With DFT (PBEsol), we obtain for Pt3Ni5 [P4/mmm] a formation energy of -0.04 eV per atom. With DFT (PBEsol), we obtain for a neutral Pd vacancy in TlPdF3 [Pm-3m] (40-atom cell, from the pure elements) a formation energy of -1.08 eV. With DFT (PBEsol), we obtain for Hᵢ[0] in GaAl₆P₄As₃ [R3m] (supercell of 42 atoms) (remark: doubtful) a net spin moment of the cell of 0.124 μB and a largest spin moment on one atom of 0.010 μB. Calculations on the (0001) surface plane of Ta₂WCo₉ [P-3m1] (thickness t = 6.2 Å) with DFT (PBEsol) yield a density of states within about 0.2 eV of the Fermi level of 1.183 states/eV per atom, a spin polarisation near the Fermi level of -55.69 % and a largest spin moment on one atom of 0.826 μB. Calculations on BaCoSi [P4/nmm] with DFT (r2SCAN) yield a lattice constant a of 3.930 Å, a lattice constant c of 10.08 Å, a density of 4.785 g/cm³, a mean distance to the nearest neighbour of 2.602 Å and a shortest distance between two atoms of 2.249 Å. With DFT (LDA), we obtain for an isolated sheet of RuS [P4/nmm] (2L) a work function of 4.97 eV. Calculations on Pd₃Ni₃GeSi₂ [P-62m] with DFT (PBEsol) yield a formation energy of -0.60 eV per atom. Calculations on a (101)-oriented film of Pd₂AgCu₃ (approximately 8 Å thick, {310} in cubic notation, with lithium replacing the outermost copper) with HISS yield a work function of 3.57 eV. Calculations on Ge substituting for Bi in CsLi2BiBr6 [R-3] (1 in 4) with PET-OMat-S (machine-learned potential) yield a substitution energy of 1.30 eV. With MACE-MPA-0+D3(BJ) (machine-learned potential), we obtain for PH4I [P4/nmm] a volume of 15.9 Å³ per atom. With DFT (PBEsol), we obtain for Zr_Ta in TaMo₆ [R-3] (substitution level 1/5) a density of states within about 0.4 eV of the Fermi level of 0.556 states/eV per atom. With DFT (PBEsol), we obtain for a (001)-oriented film of ScSe₂ (ca. 10 Å thick) a lattice constant a of 3.819 Å, a lattice constant b of 13.92 Å, a mean distance to the nearest neighbour of 2.529 Å and a height between the outermost atoms of 8.782 Å. Calculations on an isolated sheet of NiI₃ [R-3] (1-layer slab) with rVV10 (remark: doubtful: the cells may differ in a second way, such as a distortion that only some of them made, so their differences needn't come from the stated change) yield a density of states within about 0.2 eV of the Fermi level of 0.941 states/eV per atom. With MACE-MPA-0 (machine-learned potential), we obtain for Sc₂Fe₃Cu [P6₃/mmc] a shear modulus (Hill average) of 52.60 GPa, a Young's modulus (Hill average) of 137.3 GPa, an elastic constant C11 of 203.9 GPa, an elastic constant C12 of 96.26 GPa, an elastic constant C13 of 68.84 GPa and an elastic constant C33 of 186.1 GPa. With DFT (r2SCAN), we obtain for Sb substituting for Sn in GeSiCSn [I212121] (1 in 8) a calculated widest gap near the Fermi level of 0.398 eV and a calculated gap between filled and empty levels of 0.000 eV. Calculations on Te_Se (next to 3 Cd and 1 Hg) in ordered Cd₀.₅Hg₀.₅S₀.₂₅Se₀.₇₅ [R3m] (substitution level 1/12) with optB88-vdW (remark: doubtful: it includes the strain energy of another functional's geometry) yield a substitution energy of 0.56 eV.